First-principles data

one-shot HSE06 on r2SCAN+rVV10 orbitals and geometries predicts that an unsupported (100) nanosheet comprising 6 cationic layers of orthorhombic Pca21-HfO2 (top and bottom surfaces each with 4 adsorbed H2O per 25 Å² cell, polar direction c) (remark: the same calculation in r2SCAN+rVV10 missed its lab check; the bare film is only metastable) has a total-energy change on adsorption per H2O added to the pristine slab (negative if stabilizing) of -0.887 eV.
LDA on r2SCAN+rVV10 geometries predicts that an unsupported (011) nanosheet comprising 4 cationic layers of orthorhombic Pca21-Hf0.5Zr0.5O2 (polar axis c, Hf and Zr in alternate planes, 1×2 cell, with 1 × (O²⁻ added on the positive face and O²⁻ taken off on the negative face) per 75 Å² cell, faces named by its polarization as cut) (remark: not checked against measurements; the film left that phase as it relaxed, and what it became depends on the search; the bare film is only metastable) has a formation energy per surface charge pair, referenced to the bare film (negative values are favorable) of -3.098 eV.